DFT results

Q: What does GGA-PBE give for the (110) surface of chalcopyrite CuGaS2 (I-42d) (9.4 Å film)?
A: The ionization energy is 5.35 eV.

Q: What does Stillinger-Weber (force field) give for Hg2ZnTeS2 (Imm2, orthorhombic)?
A: The transverse speed of sound in a polycrystal is 1.857 km/s and the elastic Debye temperature is 209.4 K.

Q: What does rev-vdW-DF2 give for Hf2SSe2Te (P3m1)?
A: The energy of formation is -1.34 eV/atom.

Q: What does PET-MAD-S 1.6 (machine-learned potential) give for a neutral Si-on-W antisite in TaW2Si6 (Fmmm) (27-atom cell, from the pure elements)?
A: The defect formation energy is 3.85 eV.

Q: What does PET-OMAD-S (machine-learned potential) give for Zn_Re in hcp Re (1/36 substitution)?
A: The substitution energy is 0.75 eV.

Task: estimate the CHGNet 0.3.0 (machine-learned potential) result for AlInGa2P4 (I-42m, tetragonal).
Answer: highest zone-centre vibration of the computed cell 264.2 cm⁻¹ and energy of mixing from InGaP2 and AlGaP2 in the P-4m2 structure -5.560 meV/atom

Task: estimate the HSEsol result for a slab model of the (11-20) surface of Y2ScAlO6 (ca. 8 Å thick).
Answer: electron affinity 1.99 eV

Task: estimate the MACE-MPA-0+D3(BJ) (machine-learned potential) result for SnHfGeSiO8 (Pm).
Answer: volume 10.5 Å³/atom

Task: estimate the HSE06@PBE result for LiBiSeTe (Pmn21).
Answer: calculated band gap 1.19 eV

Task: estimate the vdW-DF-cx result for a nanosheet of ordered WSe1.5Te0.5 (C2/m, monoclinic) (1L) (remark: doubtful).
Answer: electron affinity 3.87 eV

Q: What does r²SCAN+rVV10 give for a cinnabar-type HgSe(10-10) slab (9.8 Å slab) (remark: doubtful: it includes the strain energy of another functional's geometry)?
A: The surface energy is 0.46 J/m2.

Task: estimate the GGA-PBE result for Vac_Li^{0} in Li2Mn3NbO8 (C2/m, monoclinic) (28 atoms/cell).
Answer: mean outward shift of the defect site's first shell of neighbours 0.051 Å and largest shift of a host atom 0.291 Å